Calculated properties

| Formula | Symmetry | Theory | Excess enthalpy over a mechanical mixture of Ama2 Ba2SiS4 and Ama2 Ba2SiTe4 [meV per atom] |
|---|---|---|---|
| Ba4Si2Te7S | Pm | PBEsol | -18.13 |